Calculated properties

melt-quenched amorphous InGaZnO4 (quench rate 3 K/ps), O atom (bonded to 2 Ga and 1 Zn; 2.31 Å from the defect) at an O vacancy (charge 0; the missing O was bonded to 2 Ga and 1 Zn; nearest metals Ga at 1.4 Å, Zn at 1.4 Å, Ga at 2.1 Å, Zn at 3.5 Å and Zn at 3.6 Å) by r²SCAN (remark: not checked against measurements; a learned potential made the glass; with the core hole its sign may differ) -> initial-state contribution to the O 1s binding energy shift from the average over O atoms in the defect-free film -0.23 eV, initial-state ΔBE(O 1s) vs. the same atom without the defect 0.35 eV